With strained cells' levels (r2SCAN, without spin-orbit coupling), we obtain for ullmannite-type BiIrS (temperature: 600, bands: hse06, carriers: holes, doping: 19) a holes' deformation potential of 2.2 eV.
With strained cells' levels (r2SCAN, without spin-orbit coupling), we obtain for LiGa$_{6}$Si (Cmc2$_{1}$) a holes' deformation potential of 1.9 eV.